DFT results

LAK on r2SCAN geometries gives a Ga atom (bonded to 4 O; 3.49 Å from the defect) at an O vacancy holding one H (charge +1; as H on metal; the missing O was bonded to 1 Ga and 2 Zn; nearest metals Zn at 2.1 Å, Ga at 2.2 Å, Zn at 2.5 Å, Zn at 3.3 Å and Ga at 3.8 Å) in amorphous InGaZnO₄ with a low mass density of 5.53 g cm⁻³ (remark: such values missed their lab check; a learned potential made the glass; includes a lasting rearrangement of the glass) a gallium-71 quadrupolar coupling C_Q of 8.4 MHz.